First-principles data

formula & symmetry & case & functional & remark & result \\
\hline
Fe3Ni7 & C2/m & - & DFT (PBEsol) & - & volume 10.6 Å³/atom \\
Na2TaBiSe6 & R-3 & - & hybrid DFT (HSE06) & doubtful: it includes the strain energy of another functional's geometry & formation energy -0.50 eV/atom \\
Mg$_{2}$NiGaO$_{6}$ & R3 & under biaxial strain of +0.5% in the (0001) plane & DFT (PBEsol) & - & net magnetic moment 0.10 μB/atom \\
TaPdCuIn & F-43m & - & LAK & - & density of states within about 0.2 eV of the Fermi level 0.448 states/eV per atom; mean Fermi velocity 4.767 10⁵ m/s \\